Computed values

Within r2SCAN+rVV10, an isolated slab with 8 metal-atom layers built from bulk P21/c ZrO2 in the (-101) orientation (O adatoms bound as peroxide, 3 per 35 Å² on each surface) (remark: not checked against measurements) is found to have a surface stress σ_s parallel to the 5.23 Å side of the cell (+ tensile, − compressive) of -0.64 N/m, a surface stress ⊥ 5.23 Å cell edge (+ tensile, − compressive) of 1.51 N/m and an unsigned shear surface stress along the cell's 5.23 Å side of 0.01 N/m.